First-principles data

Formula, Space group, Case, Method, Remark, Fermi contact term for ⁶⁹Ga [MHz], ⁶⁹Ga anisotropic hyperfine parameter b (A∥ = a + 2b) [MHz]
wurtzite GaN, P63mc, "Be on Ga's site next to Fe on Ga's site, charge 0, spin 3, about C1 symmetry, nucleus: Ga with 4 N at 1.93 to 1.95 Å, 4.5 Å from the atom with the most spin", DD-PBE0 on HSE06 geometries, a state with opposed spins is lower; not HSE06's ground state; the isotropic part lacks core polarization, -15.5, 0.20